Within DFT-r2SCAN, interstitial H at the coincidence interface of B20 CoSi(001) with Ti-terminated TiN(111) (most stable site, one solute atom per 1.15 nm², matched at 6:15 surface cells, rotated by 0°, TiN strained by 1.5% and -2.4%) (remark: an idealized interface, with no sites tried inside the TiN; the host has moments that may be an artifact; the interface was relaxed in a higher electronic state) is found to have a smallest H-Co spacing around the H solute of 1.68 Å, a smallest H-Ti spacing around the H solute of 1.91 Å, a Bader charge on the H solute atom of -0.56 e and a Voronoi volume VV of solute H of 8.7 Å^3. Within DFT-r2SCAN, interstitial H at the Σ3 (112)[1-10] symmetric tilt grain boundary in fluorite CoSi2 (solute at its minimum-energy site, area per solute 1.04 nm²) is found to have a smallest H-Co spacing around the H solute of 1.52 Å, a smallest H-Si spacing around the H solute of 1.77 Å, a Bader charge on the H solute atom of -0.38 e and a Voronoi volume VV of solute H of 11.2 Å^3.